DFT-r2SCAN predicts that ordered ZrSe$_{0.75}$S$_{0.25}$ in C2 has a bulk modulus of 131 GPa.
MACE-MPA-0 (machine-learned potential) predicts that AgCu2MnSe4 in Ama2 has a bulk modulus of 55 GPa.